DFT results

According to r2SCAN+rVV10 + transition-state theory with a kT/h prefactor, a regular Si-Si bond near the SiO$_{2}$/strained-Si$_{0.5}$Ge$_{0.5}$(001) interface (lattice-matched in plane to Si) (1.6 Å into the Si0.5Ge0.5 from interface 1, total charge 0, reaction: Si-Si + HCl → Si-Cl + H-Si) (remark: one path at one site in one model; more than one step, with one saddle converged; not checked against measurements) has a common logarithm of the forward rate coefficient in s⁻¹, with zero-point correction, at 125 °C of -2.7, a common logarithm of the forward rate coefficient in s⁻¹, with zero-point correction, at 400 °C of 3.9, a log10(k$_{rev}$/s⁻¹) with zero-point energy correction at 125 °C of 3.8 and a log10(k$_{rev}$/s⁻¹) with zero-point energy correction at 400 °C of 7.7.

At the RPBE + transition-state theory with a kT/h prefactor level, a dangling O bond (O bonded to only one Al) near the amorphous Al$_{2}$O$_{3}$/single-layer WSe$_{2}$ interface (1.1 Å into the amorphous Al2O3 from interface 2, total charge 0, reaction: O-H → bare O + H on a nearby anion) (remark: one path at one site in one model; not checked against measurements) shows a common logarithm of the forward rate coefficient in s⁻¹, with zero-point correction, at 125 °C of 4.0 and a common logarithm of the forward rate coefficient in s⁻¹, with zero-point correction, at 400 °C of 7.9.